compound & space group & system & functional & remark & result \\
\hline
the second intermediate in the aqueous cleavage of the Si-O bond of Si(NH2)3-OSiH3 (a cluster model of silicon oxynitride) by HF with H3O⁺ & - & 3 further explicit waters, etchant at 1 mol/L, its parts already together, associative path; at this point: adduct & B3LYP-D4/C-PCM & - & length of the Si–O bond to the leaving group 1.634 Å; new Si–F bond length 1.642 Å; angle between the newly formed bond and the leaving-group bond 115 degrees \\
HfO$_{2}$ with the monoclinic P21/c structure, Sr acceptors on 3.12% of the cation sublattice, O-site vacancies (1.56%) providing charge compensation & - & epitaxial constraint: polar phase (001), biaxial strain -2%, orientation of lowest energy for this phase, 1 SQS, Hf$_{31}$SrO$_{63}$ & DFT (PBEsol) & not checked against measurements & total energy relative to the ferroelectric orthorhombic (Pca2_1) film -35.6 meV per formula unit \\
ZnO(0001) (wurtzite, hydroxylated, bridging OH 5.6/nm²) & - & reaction MoO2Cl2 → MoO2Cl* + Cl*, 1.08 nm² supercell & optB88-vdW//r²SCAN+rVV10 & r2SCAN+rVV10 missed its lab check on barriers; a higher saddle may lie on the way; a lower path may exist; includes a rearrangement of the surface; other bonds change too; the polar slab has an unscreened field & activation barrier relative to the adsorbed state 0.21 eV \\
otherwise saturated H/Si(110) surface & - & reaction Si2Cl6(g) → Si2Cl5* + Cl* (dissociative adsorption) at two bonded surface atoms (bare Si and bare Si), 1.25 nm² supercell & HSE06-D3(BJ)//r²SCAN+rVV10 & not checked against measurements & energy change on reactant adsorption (adsorbed minus separated) -0.60 eV; relative energy of the product (non-interacting reactants taken as zero) -2.49 eV \\
2,2,6,6-tetramethyl-3,5-heptanedione (enol) adsorbed on bare Ru(0001) & - & coverage 0.63 per nm², intact & r²SCAN+rVV10 & - & substrate deformation energy E$_{def}$,sub 0.33 eV; distortion energy of the adsorbate, E$_{dist}$,ads 2.66 eV; adsorbate-slab interaction energy, excluding deformation energies -5.44 eV; change in nonlocal dispersion energy on adsorption -1.29 eV \\
wurtzite AlN alloyed with Zn and Ta at 8.33% and 4.17% of the cation sites, respectively & - & zero stress, one Al$_{42}$Zn$_{4}$Ta$_{2}$N$_{48}$ special quasirandom structure (SQS), single-domain & HSE06 hybrid DFT & not checked against measurements & C11 375 GPa; C12 139 GPa; C13 114 GPa; C33 342 GPa; C44 112 GPa \\
monoclinic HfO2 & P21/c & N on O's site next to a vacancy of O, charge +3, on the O site with 3 Hf at 2.04 to 2.14 Å, atom: N with 1 O at 1.53 Å and 3 Hf at 2.15 to 2.33 Å, part of the defect & PBEsol ΔSCF on r²SCAN geometries & such values missed their lab check & N 1s core-level binding energy shift relative to substitutional N on the O site in charge state -1 3.09 eV \\
amorphous phase of In-Ga-Zn-O with 1:4:1 cation stoichiometry & - & O atom (bonded to 1 In and 2 Ga; 2.82 Å from the defect) at interstitial H (charge -1; as H on metal; nearest metals Ga at 1.6 Å, Zn at 2.5 Å, Ga at 2.7 Å, In at 2.9 Å and In at 3.3 Å) & HSE06 on r²SCAN geometries & such values missed their lab check; a learned potential made the glass; usually not the lowest form at this charge & oxygen-17 quadrupolar coupling C_Q 5.59 MHz \\
beta-silicon nitride & - & Zr replacing Si, zero net charge & r2SCAN meta-GGA & - & Zr displacement from the ideal lattice site 0.16 Å \\
gas-phase dissociation IrCp(CO)(NCMe)⁻ (in loosely held pieces) → Ir(CO)(NCMe)⁻ + Cp & - & NCMe: acetonitrile & ωB97M-V//ωB97X-D3(BJ) & not checked against measurements; far from the other functionals; a ground state's spin is unsure & E$_{diss}$ at 0 K 3.44 eV \\
low-density amorphous InGaZnO$_{4}$ (5.24 g/cm³) & - & Zn atom (bonded to 4 O; 2.40 Å from the defect) at interstitial H (charge +1; as a hydroxyl; nearest metals Zn at 2.4 Å, In at 2.6 Å, Zn at 2.6 Å, Zn at 2.8 Å and In at 2.9 Å) & LAK on r²SCAN geometries & such values missed their lab check; a learned potential made the glass & ⁶⁷Zn quadrupole coupling C_Q (eQV_zz/h) -28.1 MHz \\
gas-phase reaction Si(nPr)Cl3 + HF → SiFCl3 + C3H8 & - & - & r²SCAN-D4//PBE0-D3(BJ) & - & enthalpy change of the reaction at 298 K -123.8 kJ/mol \\
bare Cu(111) & - & reaction Hf(OtBu)4 → Hf(OtBu)3* + OtBu* (Hf(OtBu)4 = tetrakis(tert-butoxo)hafnium) at a full inhibitor layer of butanethiol (bound by BuSH → C4H9S* + ½ H2; 6.1 per nm²), 1.48 nm² cell, gas at 10 Pa & transition-state theory on optB88-vdW//r²SCAN+rVV10 & not checked against measurements; a higher saddle may lie on the way; a product has no bond to the surface, and might desorb; a surface atom is drawn up, over an unknown barrier; an inhibitor lifts off the surface, over an unknown barrier; an unconfirmed saddle; includes a rearrangement of the surface; the inhibitors move aside, over an unknown barrier; the product can fall back, so it assumes a further step that takes 1 s; with estimated vibrations & log10 of the net turnover frequency in s⁻¹ at 150 °C, neglecting competing reactions -29.3; log10 of the net turnover frequency in s⁻¹ at 250 °C, neglecting competing reactions -26.7; log10 of the net turnover frequency in s⁻¹ at 350 °C, neglecting competing reactions -24.9 \\
hydroxylated ($\bar{1}$11) surface of monoclinic ZrO$_{2}$, bearing 4.5 bridging OH groups per square nanometre & - & reaction O-H* + Zr(NEtMe)4 → O-Zr(NEtMe)3* + HNEtMe (first ligand exchange), 1.33 nm² surface cell & rev-vdW-DF2//r²SCAN+rVV10 & not checked against measurements & energy of adsorption before reaction, with negative values for bound states -1.75 eV; energy change on going from the separated reactants to the separated products -1.99 eV; energy of reaction from isolated reactants to isolated products, at the best site identified -2.69 eV; ΔE$_{rxn}$ from the separated reactants to the adsorbed products, prior to desorption -2.51 eV; energy needed to release the adsorbed product into the gas phase 0.52 eV \\
gaseous SeH & - & name: selenium monohydride & B2GP-PLYP-D3(BJ)//ωB97X-D3(BJ) & not checked against measurements & VIE 9.73 eV; adiabatic IE 9.72 eV; VEA 2.06 eV; vertical detachment energy (VDE) of the anion 2.06 eV \\
Pd$_{2}$Al$_{3}$ & P$\bar{3}$m1, No. 164 & Al_Pd–V_Pd defect complex & r2SCAN meta-GGA & this method missed its lab check on diffusion in compounds; a lower path may exist & basal-plane migration energy 1.99 eV; basal-plane diffusion activation energy Q, E$_{f}$ + E$_{m}$, stoichiometric composition at 300 °C 3.44 eV; basal-plane migration barrier relative to the lowest metastable state on the path 1.85 eV; migration energy along the c axis 2.65 eV; Q∥c (formation plus migration), stoichiometric crystal at 300 °C 4.10 eV; migration energy along c, referenced to the lowest-energy metastable state on the migration path 2.50 eV \\
electron-induced heterolysis Y(SiH$_{3}$)Cl$_{2}$ → YCl$_{2}$⁺ + SiH$_{3}$⁻ in the gas phase & - & - & PBE0-D3(BJ)//ωB97X-D3(BJ) & not checked against measurements & thermodynamic threshold energy at 0 K 7.65 eV \\
e + FeI$_{3}$ → I + FeI$_{2}$+ + 2e (dissociative ionization, gas phase) & - & - & B2GP-PLYP-D3(BJ)//ωB97X-D3(BJ) & not checked against measurements; includes a large, rough spin-orbit shift; a ground state's spin is unsure & thermodynamic threshold energy at 0 K 10.38 eV \\
organosilicate glass (SiCOH) with two methyl groups to three Si (modelled as Si27C18O45H54) & - & reaction Si-O + HF → Si-F + H-O of one molecule with one Si-O bond, at one 1.64 Å bond picked for a low transition state, with the attacked Si bonded to 3 O and 1 C, and the leaving O to 2 Si at an angle of 127° to the bond & r²SCAN+rVV10 & this method missed its lab check on reaction energies; the glass is a bond-switching model & energy of the product minus that of the free molecule plus the empty glass -0.62 eV \\
D019 MoIr$_{3}$ & - & r2SCAN lattice parameters and atomic positions & HSE06 + Boltzmann transport with a constant mean free path & the same calculation in r2SCAN missed its lab check & apparent charge-carrier density from the modulus of the mean Hall constant at 295 K 16.7 ×10²² cm⁻³; Hall mobility per nanometre of carrier mean free path (T = 295 K) 0.391 cm² V⁻¹ s⁻¹ \\
a-GaZnO (Ga:Zn = 5:1) & - & Ga atom (neighbours O at 1.85, 1.87, 1.93 and 1.96 Å; nearest metal Ga at 2.85 Å; 2.28 Å from the defect) at an O vacancy holding one H (charge 0; as H on metal; the missing O was bonded to 3 Ga; nearest metals Ga at 1.7 Å, Ga at 2.2 Å, Ga at 2.3 Å, Zn at 3.2 Å and Ga at 3.5 Å) & r2SCAN meta-GGA & a learned potential made the glass; this form is never the stable one in HSE06 & integrated s spin density within the atom's PAW sphere 0.015 electrons; spin-up minus spin-down p occupancy of the atom's PAW sphere 0.023 electrons; on-site d spin population (PAW sphere) 0.012 electrons \\
missing oxygen atom in amorphous In-Ga oxide with an In-to-Ga atomic ratio of 1:1 & - & N = 180 atoms, sample 4, E$_{F}$ − E$_{CBM}$ = 0, with respect to ½O$_{2}$ & r2SCAN meta-GGA & a learned potential made the glass; not checked against measurements; corrected for the glass's own relaxation & formation energy E^f[X^q] of the lowest-energy site, q = +2 1.74 eV \\
gaseous InO2 & - & name: indium dioxide & ωB97M-V//ωB97X-D3(BJ) & not checked against measurements & VIE 9.66 eV; VEA 3.40 eV; adiabatic electron affinity EA_ad 3.54 eV; vertical detachment energy (VDE) of the anion 3.69 eV \\
anion dissociation (HfF$_{4}$(CO)⁻ → HfF$_{3}$(CO) + F⁻, gas phase) & - & - & ωB97M-V//ωB97X-D3(BJ) & not checked against measurements & E$_{diss}$ at 0 K 4.39 eV \\
amorphous Ga-Zn oxide (Ga:Zn = 1:2) & - & Zn atom (neighbours O at 1.85, 1.87 and 2.05 Å; H at 1.81 Å; nearest metal Zn at 2.91 Å; 1.81 Å from the defect) at interstitial H (charge 0; as H on metal; nearest metals Zn at 1.8 Å, Zn at 1.8 Å, Zn at 2.0 Å, Zn at 2.6 Å and Ga at 2.8 Å) & HSE06 on r²SCAN geometries & a learned potential made the glass; the structure isn't a minimum in HSE06; the isotropic part lacks core polarization; this form is never the stable one in HSE06 & isotropic value of the ⁶⁷Zn hyperfine A tensor -39.3 MHz; principal ⁶⁷Zn HFCC (smallest in magnitude) -26.7 MHz; intermediate-magnitude principal component of the zinc-67 hyperfine interaction -40.2 MHz; principal value of A(⁶⁷Zn) with the largest magnitude -51.0 MHz \\
elementary step MoCl$_{5}$* → MoCl$_{4}$* + Cl* on Cl-covered Mo(110) with 5.3 preadsorbed Cl atoms per nm² & - & surface cell area 1.12 nm² & r²SCAN+rVV10//rev-vdW-DF2 & the same calculation in rev-vdW-DF2 missed its lab check on clean surfaces' barriers; the layer rearranges into a higher form than its reference, and a lower one may exist; it may split as it lands; the barrier may be too low, as DFT didn't follow the whole path & activation energy from the adsorbed reactant 0.41 eV; reverse activation barrier from the separately adsorbed products 1.56 eV \\
otherwise H-covered 3C-SiC(001)-2×1 & - & band of the C-H stretch of CH bonded to C and Si (2 modes per cell) at the reacting site after the step C2H2(g) → C2H2* (at the two atoms of one dimer (bare Si and bare Si)), cell area 1.5 nm² & r²SCAN+rVV10 & the product may have lower forms & average length of the stretching bonds 1.092 Å; longitudinal Cartesian force constant between the bonded atoms 30.9 eV/Å² \\
amorphous Al$_{2}$O$_{3}$ with 7.2 OH/nm² & - & reaction O-H* + MoF6 → O-MoF5* + HF at a full inhibitor layer of (dimethylamino)trimethylsilane (bound by SiMe3(NMe2) + H* → SiC3H9* + C2H7N; 2.7 per nm²), less one molecule per cell,, 1.11 nm² supercell & r²SCAN+rVV10 & one patch of a glass that a learned potential made; the slab has a lower form & d$_{TS}$(H–F), reacting atoms 1.14 Å; d$_{TS}$(Mo–O), reacting atoms 1.91 Å; d$_{TS}$(O–H), reacting atoms 1.22 Å; d$_{TS}$(Mo–F), reacting atoms 2.18 Å \\
an N dangling bond (backed by two Si) with added H near the interface of SiO2 on Si3N4 & - & 6.6 Å into the amorphous Si3N4 from interface 2 & r2SCAN meta-GGA & one site in one model; this method missed its lab check & N–H bond length in charge state 0 1.014 Å; harmonic ν(N-H) at charge state 0 3464 cm⁻¹; anharmonic ν̃(N–H) stretch, charge state 0 3290 cm⁻¹; harmonic vibrational frequency of the N-D stretch, charge 0 2531 cm⁻¹; anharmonic N-D LVM wavenumber, q = 0 2438 cm⁻¹ \\
clean anatase TiO$_{2}$(101) & - & Cl atom (bonded to Mo, and to Ti of the surface) of intact adsorbed MoO2Cl2, θ = 0.86 nm⁻² & PBEsol ΔSCF on r²SCAN+rVV10 geometries & its lab check passed, but had no case like this; partly dissociated, with a bond stretched by over 18% & binding energy E$_{b}$ of the chlorine 2p3/2 level with respect to the vacuum level of the surface without adsorbates (calibrated to one measured line) 203.70 eV \\
TiHF$_{3}$/Al$_{3}$Ti(110) (Al-terminated) & - & - & r²SCAN+rVV10//rev-vdW-DF2 & the same calculation in rev-vdW-DF2 missed its lab check & formation energy relative to Ti(s), HF(g) and H$_{2}$(g) -6.86 eV \\
Ge-H oxidation step for SiGe in aqueous PAA (peracetic acid) modeled with the Ge(SiH$_{3}$)$_{3}$-H cluster & - & 3 additional explicit water molecules, 1 M etchant, single-step oxidation & ωB97M-V/SMD//B3LYP-D4 & this method missed its lab check; probably too high, as this functional overestimates saddles with a long O-O bond & electronic energy of the transition state relative to the separated reactants (Ge-O forms, H-O forms, Ge-H breaks and O-O breaks) 79.7 kJ/mol \\